DFT results

amorphous indium gallium oxide with an atomic In:Ga ratio of 1:1, O atom (bonded to 1 In and 2 Ga; 2.83 Å from the defect) at interstitial H (charge +1; as a hydroxyl; nearest metals Ga at 2.4 Å, In at 2.7 Å, Ga at 3.0 Å, Ga at 3.0 Å and In at 3.1 Å)
functional: DFT-r2SCAN
remark: not checked against measurements; a learned potential made the glass; without the cell's charged background, about 0.2 eV higher per unit of positive charge; with the core hole its sign may differ
initial-state O 1s binding energy relative to the average for oxygen in the defect-free film: -0.04 eV
change in the atom's initial-state O 1s binding energy on introducing the defect: 0.17 eV

amorphous HfO₂ with an unpassivated surface, etch step *HfBr2 + HBr(g) → *HfBr2-Br + H (on 1 O) (HBr splitting its H-Br bond; once the site has reacted with 2 HBr), 1.19 nm² supercell
functional: r²SCAN+rVV10
remark: not checked against measurements; a barrierless path may exist; a higher saddle may lie on the way; one patch of a glass that a learned potential made
ETS − E_intermediate: 1.52 eV
transition-state energy vs. reactants at infinite separation: -0.34 eV

amorphous SiO₂ with 4.1×10¹⁴ OH/cm², reaction O-H* + Ru(dmpd)2 → O-Ru(dmpd)* + Hdmpd (Ru(dmpd)2 = bis(2,4-dimethylpentadienyl)ruthenium) at a full inhibitor layer of acetic acid (bound by AcOH + OH* → C2H3O2* + H2O; 3.4 per nm²), surface cell area 1.45 nm²
functional: optB88-vdW//r²SCAN+rVV10
remark: not checked against measurements; from a constrained structure, not a true saddle; one patch of a glass that a learned potential made; the slab has a lower form
ETS − E(separated reactants): 0.32 eV
activation energy Ea referenced to the adsorbed state: 1.34 eV
transition-state energy difference between the inhibited and uninhibited surfaces (inhibited − uninhibited, each at its best site): 0.59 eV

tin cluster (n = 6) on a monolayer WSe₂ support, lowest-energy geometry found, no chemical reaction with the support
functional: r²SCAN+rVV10
remark: this method missed its lab check
per-atom dissociation energy of the supported cluster into isolated adatoms: 1.81 eV
E_(N−1) + E1 − EN (adsorbed clusters and isolated adatom): 2.56 eV
Eb = (E_slab + n E_atom − E_cluster/slab)/n: 2.79 eV
fragmentation energy into adsorbed clusters of 4 and 2 atoms: 3.14 eV
fragmentation energy into adsorbed clusters of 3 and 3 atoms: 3.71 eV

amorphous InGaZnO₄ (a-InGaZnO₄), O atom (neighbours Ga at 1.89 Å (which has 4 O), Zn at 2.00 Å (4 O), Zn at 2.12 Å (4 O), Zn at 2.13 Å (4 O); 2.41 Å from the defect) at an O vacancy (charge 0; the missing O was bonded to 1 In and 3 Zn; nearest metals In at 1.5 Å, Zn at 2.0 Å, Zn at 2.1 Å, Zn at 2.2 Å and Ga at 3.9 Å)
functional: DFT-r2SCAN
remark: not checked against measurements; a learned potential made the glass; with the core hole its sign may differ
initial-state O 1s binding energy relative to the average for oxygen in the defect-free film: 0.91 eV
change in the atom's initial-state O 1s binding energy on introducing the defect: 0.85 eV

the reaction SiF3N(CH3)2* → N(CH3)2* + SiF3* on Si-terminated C49-TiSi2(021) (axes a < c < b)
functional: rev-vdW-DF2
remark: not checked against measurements
reaction energy relative to isolated adsorbed species, without coadsorbate interactions: -0.71 eV

Mo(NMe2)4 adsorbed on β-Si3N4(0001) with 6.0 NH2 and 6.0 NH per nm², coverage 0.67 per nm², intact
functional: r²SCAN+rVV10
remark: not checked against measurements
adsorption energy (negative if bound): -0.65 eV

clean Co(0001) surface, reaction CoCp2 → C10H9Co* + H* (by C-H scission; CoCp2 = bis(cyclopentadienyl)cobalt), A = 0.84 nm², P = 10 Pa
functional: transition-state theory on rev-vdW-DF2//r²SCAN+rVV10
remark: this method missed its lab check on sticking probabilities; assumes that the H is carried off; crowded by its periodic images; the adsorbed molecule has a nearly broken bond; with estimated vibrations
log10(r_net / s⁻¹) per site at 150 °C, competing reactions neglected: 4.3
log10(r_net / s⁻¹) per site at 250 °C, competing reactions neglected: 4.2
log10(r_net / s⁻¹) per site at 350 °C, competing reactions neglected: 4.2
log10(r_net / s⁻¹) per site at 450 °C, competing reactions neglected: 4.2